First-principles data

Compound, Symmetry, Case, Functional, ⟨v_F⟩ [×10⁵ m/s]
Y2ReC2, "Pnma, no. 62", "at the r2SCAN equilibrium geometry, lattice constants ordered b < a < c", LAK, 3.74